Simulation summary

reduced-density amorphous InGaZnO4 (ρ = 5.24 g cm⁻³), O atom (bonded to 1 In and 2 Ga; 3.56 Å from the defect) at an O vacancy holding one H (charge -1; as H on metal; the missing O was bonded to 2 Ga and 1 Zn; nearest metals Ga at 1.8 Å, Zn at 2.0 Å, Ga at 2.8 Å, Zn at 3.1 Å and Zn at 3.6 Å) by HSE06 on r2SCAN geometries (remark: such values missed their lab check; a learned potential made the glass; it may ionize in a larger cell; metals trap two of the electrons, and in HSE06 such forms are almost never as stable as charge +1) -> quadrupole coupling C_Q of ¹⁷O 5.94 MHz